First-principles data

HSE06 run on c-Si, Zn_{Si}–Sb_{Si} complex, charge 0, spin 1/2, about Cs symmetry, nucleus: Sb with 3 Si at 2.54 Å and 1 Zn at 2.57 Å, part of the defect, 3.91 Å from the atom with the most spin (remark: probably depends on the cell's size) finished: ¹²¹Sb NQCC = 298 MHz, quadrupolar asymmetry parameter ηQ = 0.04, Voronoi spin population of the atom = 0.003 electrons, atomic s spin population ρs (PAW sphere) = -0.001 electrons, p-orbital spin population in the atom's PAW sphere = 0.001 electrons, d-orbital spin population in the atom's PAW sphere = 0.003 electrons